Computed values

Task: estimate the r2SCAN result for one impact of a neutral 25 eV Br atom on Br-terminated Si(100)-(2×1) (one Br per dimer atom) (normal incidence, aimed 0.1 Å from the highest Si atom, on a line passing 0.77 Å from an Br 2.1 Å above the top and 0.10 Å from an Si at the top, slab at 0 K, at the moment of greatest force on the projectile) (remark: not checked against measurements; one trajectory, not a mean).
Answer: potential energy change ΔE_pot from the resting slab and far-off projectile 10.21 eV

Task: estimate the r2SCAN result for one impact of a neutral 25 eV N atom on clean (-111) surface of monoclinic HfO2 (incidence along the normal, b = 1.69 Å to O at the top and b = 0.10 Å to Hf at depth 0.9 Å below the top, aimed 0.1 Å from the highest Hf atom, slab at 0 K, when the force on the projectile is greatest) (remark: not checked against measurements; one trajectory, not a mean).
Answer: potential energy change ΔE_pot from the resting slab and far-off projectile 23.01 eV

Task: estimate the PBEsol on r2SCAN geometries result for one impact of a neutral 25 eV Ar atom on β-Si3N4(0001) with 6.0 NH2 and 6.0 NH groups per nm², Cl-substituted at 6.0 NH2 sites per nm² (θi = 0°, b = 0.08 Å from H at +0.7 Å and 0.49 Å from N at −0.1 Å relative to the top, T_slab = 0 K, at max force on the projectile) (remark: not checked against measurements; one trajectory, not a mean).
Answer: potential energy change ΔE_pot from the resting slab and far-off projectile 10.94 eV

Q: What does r2SCAN give for one impact of a neutral 50 eV Ar atom on chlorine-terminated Si0.5Ge0.5 (100) in the 2×1 reconstruction with singly capped dimer atoms (incident at 75° from the normal, on a line that passes 1.96 Å from Cl 2.0 Å above the top and 1.78 Å from Cl 1.9 Å above the top, slab at 0 K, at the moment of the greatest force on the projectile) (remark: not checked against measurements; one trajectory, not a mean)?
A: The potential energy change ΔE_pot from the resting slab and far-off projectile is 2.86 eV.